We ran LDA on a bilayer of BiTeI (Te-Bi-I from the bottom) on BiTeI (I-Bi-Te from the bottom) in AcB BaC stacking (sites lettered from the bottom, anions in capitals) (remark: not checked against measurements) and found that its energy relative to AcB CbA stacking is 96.15 meV per unit cell and its interlayer spacing between the facing atomic planes is 3.824 Å.
We ran HSE06-D3(BJ) on r2SCAN+rVV10 geometries on a bilayer of SnSSe (S-Sn-Se from the bottom) on SnSSe (Se-Sn-S from the bottom) in AcB BaC stacking (sites lettered from the bottom, anions in capitals) (remark: not checked against measurements; sensitive to the layer spacing, which this method didn't relax) and found that its energy relative to AcB CbA stacking is 107.60 meV per unit cell.